We ran HSE on Ru replacing Ge (Ru_Ge) in argutite (GeO2) (charge 0, spin 1, about D2h symmetry, nucleus: Ge with 6 O at 1.86 to 1.92 Å, 2.91 Å from the atom with the most spin, mean of 2 alike) and found that its quadrupole coupling eQVzz/h of ⁷³Ge is -23.3 MHz, its field-gradient asymmetry η is 0.80, its net spin on the atom (in its Voronoi cell) is -0.002 electrons, its net s spin on the atom (in its PAW sphere) is -0.002 electrons and its net p spin on the atom (in its PAW sphere) is -0.001 electrons.